DFT results

Within PBEsol+D3, Se3S5 in P1, no. 1 (remark: doubtful) is found to have a hole effective mass mh* harmonically averaged over directions of 0.295 m₀.
ZnTa2O6 in P42/mnm was studied in DD-r2SCANH, where its computed max. energy gap near EF equals 5.058 eV and its computed HOMO-LUMO energy gap ΔEHL equals 5.058 eV. As measured, ZnTa2O6 (Pbcn) has a band gap of 4.36 eV.
Within DFT-PBEsol, the (100) surface of CaRh2Al2 in P4/mbm (7.4 Å film) is found to have a surface formation energy of 1.94 J/m2.
Within SG4, the AlTi2 (10-10) surface in P-62m, no. 189 (4.3 Å thick) is found to have a vacuum work function of 3.43 eV.
Within r2SCAN+D3(BJ)-ATM, Mg substituting for Al in AlVO4 in P2/c (1 in 4) is found to have a total spin magnetic moment of the cell of 1 μB and a largest on-site spin moment of 0.425 μB.
Within SevenNet-0 (machine-learned potential), NiCuSn6 in R-3 is found to have a lowest ω_opt(Γ) (< 0 if imaginary) of 33.95 1/cm.
The neutral chlorine vacancy (V_Cl) in Fr2SiCl6 in Fm-3m, no. 225 (36-atom supercell) was studied in DFT-PBEsol, where its total spin magnetic moment of the cell equals 1 μB and its largest on-site spin moment equals 0.275 μB.
Within DFT-HSE06, arsenic replacing nitrogen (As_N) (site 2 of 3) in alpha-P3N5 in C2/c, no. 15 (substitution level 1/20) is found to have a computed max. energy gap near EF of 3.360 eV and a computed HOMO-LUMO energy gap ΔEHL of 3.360 eV. Measurements on P3N5 (amorphous) find an optical gap of 5.1 eV (film, approximate value).
Neutral antisite gallium on the phosphorus sublattice (Ga_P) (next to 4 Al) in Al4GaIn2P7 in Imm2, no. 44 (28-atom supercell) was studied in DFT-r2SCAN, where its average outward breathing displacement of the defect's nearest neighbours equals 0.104 Å and its largest displacement of a host atom equals 0.115 Å.
Cr3V in Cmcm, no. 63 was studied in SOGGA (remark: doubtful: it includes the strain energy of another functional's geometry), where its E_form equals -0.06 eV atom⁻¹.
Within TASK, the neutral sulfur vacancy (Vac_S) (site 8 of 8) in NbMo2VS8 in Cm, no. 8 (24-atom supercell) is found to have an electronic DOS in a window of about ±0.4 eV centered on the Fermi energy of 0.364 states/eV per atom.
the Rb2N3I (100) surface in P4/mbm, no. 127 (9.3 Å thick) was studied in DFT-HSE06, where its ionization potential (IP) equals 5.93 eV.